Simulation summary

PBE0-D3(BJ) gives the gas-phase reaction ZnEt2(py) → ZnEt2 + pyridine (py: pyridine) a length of the Zn-N bond to the dissociating ligand before dissociation of 2.331 angstrom, a total Wiberg-Mayer bond order to the leaving ligand of 0.09, an inverse compliance constant of the breaking bond of 22 N/m, a net charge on the dissociating ligand in the undissociated reactant from Bader analysis of 0.06 e and an electronic dissociation energy with fragments kept at their geometries in the reactant of 57 kJ mol⁻¹.
ωB97M-V/SMD//B3LYP-D4 predicts that the aqueous cleavage of the Ge-Ge bond of GeH2F-GeH3 (a cluster model of germanium) by F⁻ (3 further explicit waters, etchant at 1 mol/L, direct path with no adduct) (remark: this method missed its lab check; ωB97M-V's barriers for Ge and SiGe are far above those from measured etch rates) has a largest free energy barrier at 25 °C measured from the reactants or any preceding minimum of 126.6 kJ mol⁻¹, a log10(k_Eyring/s⁻¹) per bond at 25 °C with 1 mol/L etchant of -9.4 and a log10 k_Eyring (second order, per bond, k in L mol⁻¹ s⁻¹, dilute limit, 25 °C) of -9.4.